Computed values

The reaction Si-H + H2 → Si-H + H2 of one molecule with one Si-H bond in hydrogenated amorphous silicon carbonitride (SiCN:H) with 21% H (modelled as Si46N32C26H28) (at one 1.49 Å bond picked for a low transition state, with the attacked Si bonded to 1 H, 1 N and 2 C, and the leaving H to 1 Si) was studied in r2SCAN on r2SCAN+rVV10 geometries (remark: barely checked against measurements; the glass is a bond-switching model; other bonds change too; this glass's gap and easiest reactions may be those of defects; probably about 0.2 eV too low, to judge by coupled cluster on molecules), where its energy of the activated complex relative to the free gas and the bare glass equals 2.28 eV and its activation energy E$_{a}$ from the lowest-energy pre-reaction state at the bond equals 2.32 eV. Within rev-vdW-DF2 on r2SCAN+rVV10 geometries, the reaction Si-Si + CH3OH → Si-OCH3 + H-Si of one molecule with one Si-Si bond in a-SiC:H with 42 at.% H (modeled as Si$_{40}$C$_{44}$H$_{60}$) (one 2.39 Å Si–Si bond picked for a low transition state, attacked Si bonded to 2 C and 2 Si, leaving Si bonded to 1 H, 2 C and 1 Si at 98°, 116° and 116° to the bond) (remark: barely checked against measurements; the glass is a bond-switching model; probably about 0.2 eV too low, to judge by coupled cluster on molecules) is found to have an energy of the activated complex relative to the free gas and the bare glass of 1.73 eV and an activation energy E$_{a}$ from the lowest-energy pre-reaction state at the bond of 1.39 eV. Within r2SCAN+rVV10, the reaction B(C2H5)3(g) → B(C2H5)2* + C2H5* (dissociative adsorption; B(C2H5)2 goes to the In adatom and C2H5 to the In rest atom) at an adatom and the nearest rest atom (bare In and bare In) on 2×2 In adatom structure of clean InN(0001) (1.30 nm² supercell) (remark: this method missed its lab check on barriers; the path was followed in a higher electronic state) is found to have an E$_{TS}$ − E(separated reactants) of 0.35 eV and a reverse barrier of 0.30 eV. Within rev-vdW-DF2 on r2SCAN+rVV10 geometries, the reaction Ge-Se + NH3 → Ge-NH2 + H-Se of one molecule with one Ge-Se bond in amorphous GeSe network (single representative bond, d(Ge–Se) = 2.4 Å, ∠Ge–Se–Ge = 96°, attacked Ge bonded to 2 Se + 2 Ge, leaving Se to 2 Ge) (remark: barely checked against measurements; a learned potential made the glass; probably about 0.2 eV too low, to judge by coupled cluster on molecules; the highest of 2 saddles; the attacked bond doesn't fully break) is found to have an energy of the activated complex relative to the free gas and the bare glass of 1.56 eV. Within HSE06-D3(BJ)//r2SCAN+rVV10, the reaction N-H* + Mn(EtCp)2 → N-Mn(EtCp)* + EtCpH (first ligand exchange) on β-Si$_{3}$N$_{4}$(0001) substrate with reactive-site densities of 6.0 NH$_{2}$/nm² and 6.0 NH/nm² (1.50 nm² supercell) (remark: r2SCAN+rVV10 missed its lab check on barriers; a higher saddle may lie on the way; a spin crossing wasn't calculated; the gas's spin state is unsure) is found to have an E$_{TS}$ − E(separated reactants) of 0.19 eV. The reaction Al-O + HF → Al-F + H-O of one molecule with one Al-O bond in amorphous MgAl$_{2}$O$_{4}$ network (for one 1.76 Å Al–O bond chosen for a low-energy transition state, attacked Al bonded to 4 O, leaving O bonded to 2 Al and 1 Mg at 109° and 151° to that bond) was studied in PBE0-D3(BJ) on r2SCAN+rVV10 geometries (remark: barely checked against measurements; a learned potential made the glass; other bonds change too; probably about 0.2 eV too low, to judge by coupled cluster on molecules; the search is unsure in glasses with a metal; the attacked bond doesn't fully break; a higher saddle may lie on the way), where its energy of the activated complex relative to the free gas and the bare glass equals -0.37 eV. Within r2SCAN on r2SCAN+rVV10 geometries, the reaction Ge-Se + NH3 → Ge-NH2 + H-Se of one molecule with one Ge-Se bond in amorphous GeSe$_{2}$ network (breaking one 2.37 Å bond, chosen for its low saddle-point energy, between an attacked Ge with 4 Se ligands and a leaving Se linking 2 Ge at an angle of 101°) (remark: barely checked against measurements; a learned potential made the glass; probably about 0.2 eV too low, to judge by coupled cluster on molecules; a higher saddle may lie on the way) is found to have an energy of the activated complex relative to the free gas and the bare glass of 0.56 eV and an activation energy E$_{a}$ from the lowest-energy pre-reaction state at the bond of 0.74 eV. The reaction Ge-S + HCl → Ge-Cl + H-S of one molecule with one Ge-S bond in amorphous GeS$_{2}$ network (breaking one 2.35 Å bond, chosen for its low saddle-point energy, between an attacked Ge with 2 S ligands and a leaving S linking 2 Ge at an angle of 83°) was studied in r2SCAN on r2SCAN+rVV10 geometries (remark: barely checked against measurements; a learned potential made the glass; probably about 0.2 eV too low, to judge by coupled cluster on molecules; the attacked bond doesn't fully break), where its energy of the activated complex relative to the free gas and the bare glass equals 0.16 eV. The reaction Hf-N + H2 → Hf-H + H-N of one molecule with one Hf-N bond in amorphous Hf$_{2}$Si$_{2}$O$_{5}$N$_{2}$ network (for one representative 2.46 Å Hf–N bond, attacked Hf coordinated by 5 O and 3 N, leaving N by 1 Si and 3 Hf, at 94°, 94° and 127° to the breaking bond) was studied in PBE0-D3(BJ) on r2SCAN+rVV10 geometries (remark: barely checked against measurements; a learned potential made the glass; probably about 0.2 eV too low, to judge by coupled cluster on molecules; the search is unsure in glasses with a metal; a higher saddle may lie on the way), where its energy of the activated complex relative to the free gas and the bare glass equals 1.99 eV and its activation energy E$_{a}$ from the lowest-energy pre-reaction state at the bond equals 1.07 eV. Within ωB97M-V//r2SCAN+rVV10, the ligand transfer F* + SiCl3(CH3) → Cl* + SiFCl2(CH3), which hands Cl to a top In atom (originally bonded to 3 O and 3 F) on fluorinated bixbyite In$_{2}$O$_{3}$(111), F areal density 3.4 × 10¹⁴ cm⁻² (1.78 nm² supercell) (remark: r2SCAN+rVV10 missed its lab check on barriers) is found to have an E$_{TS}$ − E$_{separated}$ reactants of 0.24 eV and an activation energy of the reverse reaction, measured from the adsorbed products of 1.84 eV. The etch step (*NH)SiF3 + H2O(g) → *NH2 + SiF3(OH)(g) (H2O breaking the last Si-N back bond) on α-cristobalite SiO$_{2}$(101) slab terminated by 4.9 single Si–OH groups per nm² of surface (cell area 1.63 nm²) was studied in RPBE//r2SCAN+rVV10 (remark: r2SCAN+rVV10 missed its lab check on barriers; the reference surface relaxed to a lower form), where its energy of the transition state with respect to the infinitely separated reactants equals 0.99 eV. Within rev-vdW-DF2 on r2SCAN+rVV10 geometries, the reaction Si-O + H2S → Si-SH + H-O of one molecule with one Si-O bond in fluorosilicate glass (SiOF) with 7% F (modelled as Si36F8O68) (at one 1.62 Å bond picked for a low transition state, with the attacked Si bonded to 1 F and 3 O, and the leaving O to 2 Si at an angle of 122° to the bond) (remark: barely checked against measurements; the glass is a bond-switching model; probably about 0.2 eV too low, to judge by coupled cluster on molecules) is found to have an energy of the activated complex relative to the free gas and the bare glass of 1.29 eV and an activation energy E$_{a}$ from the lowest-energy pre-reaction state at the bond of 1.25 eV. The reaction Si-O + HBr → Si-Br + H-O of one molecule with one Si-O bond in non-crystalline silicon oxycarbide containing 9 atom % C but no H (simulation cell Si$_{42}$C$_{10}$O$_{64}$) (site-averaged over 3 representative bonds) was studied in r2SCAN+rVV10 (remark: barely checked against measurements; the glass is a bond-switching model; probably about 0.2 eV too low, to judge by coupled cluster on molecules; at some sites the attacked bond doesn't fully break), where its energy of the activated complex relative to the free gas and the bare glass equals 1.87 eV and its activation energy E$_{a}$ from the lowest-energy pre-reaction state at the bond equals 2.31 eV. The reaction La-O + NH3 → La-NH2 + H-O of one molecule with one La-O bond in amorphous La2Si2O7 (at one 2.43 Å bond picked as typical, with the attacked La bonded to 8 O, and the leaving O to 1 Si and 2 La at angles of 108° and 157° to the bond) was studied in PBE0-D3(BJ) on r2SCAN+rVV10 geometries (remark: barely checked against measurements; a learned potential made the glass; other bonds change too; probably about 0.2 eV too low, to judge by coupled cluster on molecules; the search is unsure in glasses with a metal; includes a lasting rearrangement of the glass; a higher saddle may lie on the way), where its energy of the activated complex relative to the free gas and the bare glass equals 1.37 eV. The reaction Si-CH3 + HBr → Si-Br + CH4 of one molecule with one Si-CH3 bond in Si$_{22}$C$_{22}$O$_{33}$H$_{66}$ model of organosilicate glass (SiCOH) with a methyl-to-silicon ratio of 1 (for one 1.85 Å Si–C bond selected for low transition-state energy, attacked Si coordinated by 2 O and 2 C, leaving C by 3 H and 1 Si, at 111°, 111° and 113° to the breaking bond) was studied in rev-vdW-DF2 on r2SCAN+rVV10 geometries (remark: barely checked against measurements; the glass is a bond-switching model; probably about 0.2 eV too low, to judge by coupled cluster on molecules), where its energy of the activated complex relative to the free gas and the bare glass equals 1.00 eV and its activation energy E$_{a}$ from the lowest-energy pre-reaction state at the bond equals 1.31 eV. Within rev-vdW-DF2 on r2SCAN+rVV10 geometries, the reaction Si-CH3 + HBr → Si-Br + CH4 of one molecule with one Si-CH3 bond in porous organosilicate glass (SiCOH) with two methyl groups to three Si (modelled as Si27C18O45H54) (lowest found in a search over such bonds) (remark: barely checked against measurements; the glass is a bond-switching model; probably about 0.2 eV too low, to judge by coupled cluster on molecules) is found to have an energy of the activated complex relative to the free gas and the bare glass of 1.26 eV. Within r2SCAN on r2SCAN+rVV10 geometries, the reaction Si-CH3 + CH3OH → Si-OCH3 + CH4 of one molecule with one Si-CH3 bond in organosilicate glass (SiCOH) with one methyl group to three Si (modelled as Si30C10O55H30) (at one 1.83 Å bond picked as typical, with the attacked Si bonded to O at 1.61, O at 1.63, O at 1.65 and C at 1.83 Å, and the leaving C to 3 H and 1 Si at angles of 110°, 111° and 112° to the bond) (remark: barely checked against measurements; the glass is a bond-switching model; probably about 0.2 eV too low, to judge by coupled cluster on molecules) is found to have an energy of the activated complex relative to the free gas and the bare glass of 1.94 eV and an activation energy E$_{a}$ from the lowest-energy pre-reaction state at the bond of 2.16 eV. Within r2SCAN+rVV10, the reaction Si-O + H2 → Si-H + H-O of one molecule with one Si-O bond in amorphous ZrSiO4 (mean over 3 typical bonds) (remark: barely checked against measurements; a learned potential made the glass; probably about 0.2 eV too low, to judge by coupled cluster on molecules; the search is unsure in glasses with a metal; at some sites the attacked bond doesn't fully break) is found to have an energy of the activated complex relative to the free gas and the bare glass of 2.45 eV. The reaction Si-N + HBr → Si-Br + H-N of one molecule with one Si-N bond in amorphous SiOCN with 11% H (modelled as Si40O40N18C10H14) (at one 1.78 Å bond picked as typical, with the attacked Si bonded to 1 O, 2 N and 1 C, and the leaving N to 3 Si at angles of 109° and 126° to the bond) was studied in r2SCAN on r2SCAN+rVV10 geometries (remark: barely checked against measurements; the glass is a bond-switching model; probably about 0.2 eV too low, to judge by coupled cluster on molecules; the attacked bond doesn't fully break), where its energy of the activated complex relative to the free gas and the bare glass equals 1.71 eV and its activation energy E$_{a}$ from the lowest-energy pre-reaction state at the bond equals 1.99 eV. Within rev-vdW-DF2 on r2SCAN+rVV10 geometries, the reaction Se-Se + H2O → Se-OH + H-Se of one molecule with one Se-Se bond in amorphous As$_{2}$Se$_{3}$ network (at one typical 2.31 Å bond, attacked Se bonded to 1 Se and 1 As, leaving Se bonded to 1 Se and 1 As at 103° to the bond) (remark: barely checked against measurements; a learned potential made the glass; other bonds change too; probably about 0.2 eV too low, to judge by coupled cluster on molecules) is found to have an energy of the activated complex relative to the free gas and the bare glass of 1.23 eV and an activation energy E$_{a}$ from the lowest-energy pre-reaction state at the bond of 1.72 eV. Within r2SCAN+rVV10, the reaction Ge-O + HCl → Ge-Cl + H-O of one molecule with one Ge-O bond in amorphous GeO$_{2}$ network (one typical bond, r = 1.74 Å, θ(Ge–O–Ge) = 127°, nearest neighbors of attacked Ge: 4 O, of leaving O: 2 Ge) (remark: barely checked against measurements; a learned potential made the glass; other bonds change too; probably about 0.2 eV too low, to judge by coupled cluster on molecules; the attacked bond doesn't fully break; a higher saddle may lie on the way) is found to have an energy of the activated complex relative to the free gas and the bare glass of 0.56 eV and an activation energy E$_{a}$ from the lowest-energy pre-reaction state at the bond of 0.96 eV. Within PBE0-D3(BJ) on r2SCAN+rVV10 geometries, the reaction Si-Si + HCl → Si-Cl + H-Si of one molecule with one Si-Si bond in hydrogenated amorphous silicon, with 10% H (modelled as H12Si108) (at one 2.29 Å bond picked as typical, with the attacked Si bonded to 1 H and 3 Si, and the leaving Si to 4 Si at angles of 103°, 113° and 123° to the bond) (remark: barely checked against measurements; a learned potential made the glass; some cells of the glass have a lower form; probably about 0.2 eV too low, to judge by coupled cluster on molecules; the attacked bond doesn't fully break) is found to have an energy of the activated complex relative to the free gas and the bare glass of 0.92 eV. Within RPBE//r2SCAN+rVV10, the reaction O-H* + MgCp2 → O-Mg(C5H5)* + CpH (first ligand exchange) on hydroxylated m-HfO$_{2}$($\bar{1}$11) surface with 2.3 nm⁻² terminal and 2.3 nm⁻² bridging OH (cell area 1.31 nm²) (remark: r2SCAN+rVV10 missed its lab check on barriers; a higher saddle may lie on the way; a lower path may exist; other bonds change too) is found to have a barrier height measured from the separated reactants of 0.84 eV and a reverse barrier height measured from the adsorbed product state of 0.89 eV. Within r2SCAN+rVV10, the reaction B-C + CH3OH → B-OCH3 + H-C of one molecule with one B-C bond in Si$_{28}$B$_{24}$N$_{54}$C$_{8}$H$_{10}$ model of amorphous SiBCN with 8 at.% hydrogen (for a single 1.53 Å bond selected for its low transition-state energy, attacked B coordinated by 2 N and 1 C, leaving C by 2 B and 2 Si at 86°, 113° and 129° to that bond) (remark: barely checked against measurements; the glass is a bond-switching model; this glass's gap and easiest reactions may be those of defects; probably about 0.2 eV too low, to judge by coupled cluster on molecules) is found to have an energy of the activated complex relative to the free gas and the bare glass of 1.01 eV and an activation energy E$_{a}$ from the lowest-energy pre-reaction state at the bond of 1.49 eV. Within rev-vdW-DF2 on r2SCAN+rVV10 geometries, the reaction Hf-O + CH3OH → Hf-OCH3 + H-O of one molecule with one Hf-O bond in amorphous HfSiO$_{4}$ network (single representative site, r(Hf–O) = 2.19 Å, 7 O on the attacked Hf, 1 Si + 2 Hf on the leaving O, angles to the bond 87°/136°) (remark: barely checked against measurements; a learned potential made the glass; other bonds change too; probably about 0.2 eV too low, to judge by coupled cluster on molecules; the search is unsure in glasses with a metal; the attacked bond doesn't fully break) is found to have an energy of the activated complex relative to the free gas and the bare glass of 1.98 eV. Within r2SCAN+rVV10, the etch step (*Si)2(*SiI)SiI + Br(g) → (*Si)2SiIBr + *SiI• (Br• breaking the Si-Si dimer bond) on I-terminated Si(100)-(2×1), one I per dimer atom (1.18 nm² supercell) (remark: this method missed its lab check on barriers; includes the strain of a crowded layer; semilocal DFT tends to lower or remove radicals' barriers; without the halogen atom's spin-orbit coupling) is found to have an E$_{TS}$ − E$_{separated}$ reactants of 0.32 eV. The reaction Zr-O + CH3OH → Zr-OCH3 + H-O of one molecule with one Zr-O bond in amorphous ZrO$_{2}$ network (one bond chosen for a low-lying TS, d(Zr–O) = 2.02 Å, ∠Zr–O–Zr = 130° and 132° from this bond, 6 O on the attacked Zr, 3 Zr on the leaving O) was studied in r2SCAN+rVV10 (remark: barely checked against measurements; a learned potential made the glass; other bonds change too; probably about 0.2 eV too low, to judge by coupled cluster on molecules; the search is unsure in glasses with a metal; the attacked bond doesn't fully break), where its energy of the activated complex relative to the free gas and the bare glass equals 1.01 eV and its activation energy E$_{a}$ from the lowest-energy pre-reaction state at the bond equals 0.74 eV. Within r2SCAN on r2SCAN+rVV10 geometries, the reaction Te-O + NH3 → Te-NH2 + H-O of one molecule with one Te-O bond in amorphous TeO$_{2}$ network (one typical bond, r = 2.03 Å, θ(Te–O–Te) = 123°, nearest neighbors of attacked Te: 4 O, of leaving O: 2 Te) (remark: barely checked against measurements; a learned potential made the glass; probably about 0.2 eV too low, to judge by coupled cluster on molecules; the attacked bond doesn't fully break) is found to have an energy of the activated complex relative to the free gas and the bare glass of 2.49 eV. Within r2SCAN+rVV10, the reaction In-O + H2S → In-SH + H-O of one molecule with one In-O bond in amorphous InGaZnO$_{4}$ network (site-averaged over 2 representative bonds) (remark: barely checked against measurements; a learned potential made the glass; probably about 0.2 eV too low, to judge by coupled cluster on molecules; the search is unsure in glasses with a metal; many such bonds gave no path; the molecule may have easier ways to react; at some sites the attacked bond doesn't fully break) is found to have an energy of the activated complex relative to the free gas and the bare glass of 3.23 eV. The reaction Al-O + H2 → Al-H + H-O of one molecule with one Al-O bond in amorphous LaAlO$_{3}$ network (attack at Al with 4 O nearest neighbors, breaking a typical 1.76 Å bond to O, which has 2 Al and 1 La neighbors and bond angles of 113° and 125° with that bond) was studied in r2SCAN+rVV10 (remark: barely checked against measurements; a learned potential made the glass; other bonds change too; probably about 0.2 eV too low, to judge by coupled cluster on molecules; the search is unsure in glasses with a metal; the attacked bond doesn't fully break), where its energy of the activated complex relative to the free gas and the bare glass equals 2.20 eV. Within PBE0-D3(BJ) on r2SCAN+rVV10 geometries, the reaction Ta-O + HCl → Ta-Cl + H-O of one molecule with one Ta-O bond in amorphous Ta$_{2}$O$_{5}$ network (lowest value found among bonds of this type) (remark: barely checked against measurements; a learned potential made the glass; probably about 0.2 eV too low, to judge by coupled cluster on molecules; the search is unsure in glasses with a metal; the molecule may have easier ways to react; the attacked bond doesn't fully break; a higher saddle may lie on the way) is found to have an energy of the activated complex relative to the free gas and the bare glass of 0.40 eV. Within rev-vdW-DF2 on r2SCAN+rVV10 geometries, the reaction Zn-O + H2O → Zn-OH + H-O of one molecule with one Zn-O bond in amorphous ZnSnO$_{3}$ network (site-averaged over 3 representative bonds) (remark: barely checked against measurements; a learned potential made the glass; probably about 0.2 eV too low, to judge by coupled cluster on molecules; the search is unsure in glasses with a metal; a higher saddle may lie on the way; at some sites the energy may include a settling of the glass; at some sites the H passes by way of another atom) is found to have an energy of the activated complex relative to the free gas and the bare glass of 1.55 eV.